Simulation summary

r2SCAN gives hexagonal Cs₂OsO₄ (P6₃/mcm) a calculated Eg of 1.10 eV.
HSEsol predicts that orthorhombic NaAgTe (Pnma) has a calculated Eg of 1.18 eV.